Computed values

In the lab, unstrained AlN (P63mc) shows a refractive index of 2.15 (at 413.3 nm).
Task: estimate the G0W0+BSE result for 3C-aluminium nitride (uniaxially strained by -1% along [110]).
Answer: index of refraction at 589 nm (excitons included) 2.195